Computed values

We ran r2SCAN on Y2Zn3Ge (yttrium zinc germanide) (No. 25) and found that its absorption of a small sphere in water (400 to 700 nm) is 22 μm²/μm³ and its absorption of a small sphere in water (700 to 1350 nm) is 8.1 μm²/μm³.